| Formula | Case | Functional | Remark | Surface stress along the cell's 5.23 Å edge (positive if tensile) [N/m] | Surface stress perpendicular to the cell's 5.23 Å edge (positive if tensile) [N/m] | Magnitude of the shear surface stress along the cell's 5.23 Å edge [N/m] |
|---|---|---|---|---|---|---|
| freestanding (100)-oriented monoclinic ZrO2 (P21/c) thin film with a thickness of 6 cation layers | O-to-N exchange at 3:2, 1× per face per 28 Å² cell | r²SCAN+rVV10 | not checked against measurements | -3.13 | -2.69 | 2.66 |